Simulation summary

CrAg₆SiO₈ [I4₁/amd, #141]
functional: DFT (r2SCAN)
threshold photon energy ħω_ib for interband absorption: 1.57 eV
solar absorptance at zero transmittance: 77 %
luminous transmittance T_lum for a 10 nm thin film: 65 %
width of the energy range where the principal components of Re ε differ in sign: 0.00 eV
interband ε2 averaged over 800–2500 nm: 0.33